First-principles data

| compound | case | theory | remark | Bader charge of the attacked La [e] | Bader charge of the leaving O [e] | Bader charge of the molecule's attacking H [e] | Bader charge of the transferred H [e] |
|---|---|---|---|---|---|---|---|
| LaAlO3 glass | reaction La-O + H2 → La-H + H-O of one molecule with one La-O bond, lanthanum–oxygen bond of 2.68 Å taken as representative, attacked lanthanum with 6 O neighbours, leaving oxygen bonded to 1 Al and 3 La at 92°, 100° and 141° to the bond, in the product | r2SCAN+rVV10 | a learned potential made the glass; other bonds change too; the attacked bond doesn't fully break | 2.13 | -1.46 | -0.60 | 0.61 |